1. ZrGeO4 (C2/c), In substituting for Ge, 1 in 4: LAK theoretical max. energy gap near EF 4.604 eV, theoretical energy gap between occupied and unoccupied states 0.000 eV
2. PtPdCu₆ (P4/mmm, #123), neutral Pd on the Pt site, 32-site supercell, all Δμ = 0 relative to the elemental phases: vdW-DF-cx (remark: doubtful: it includes the strain energy of another functional's geometry) E_form 0.1 eV
3. Y6Ag4AlGa (C2/m): DFT (r2SCAN) mean Al–neighbor distance (14 nearest neighbors) 3.321 angstrom, mean Ga–neighbor distance (14 nearest neighbors) 3.332 angstrom
4. AgCuIn₂Sn₂S₈ (Imm2, #44), neutral Sn on the S site (next to 1 Cu, 1 In and 2 Sn), 28-site supercell, all Δμ = 0 relative to the elemental phases: DFT (r2SCAN) (remark: doubtful: it includes the strain energy of another functional's geometry) E_form 2.9 eV